Simulation summary

According to r2SCAN+rVV10+SOC, CaRh$_2$TlSn (#107) (at 5 GPa) has a mean atomic volume of 20.6 Å3/atom.
According to r2SCAN+D3(BJ), pyrochlore Lu$_2$V$_2$O$_7$ (+2.4% uniaxial strain along [110]) has a mean atomic volume of 11.0 Å3/atom.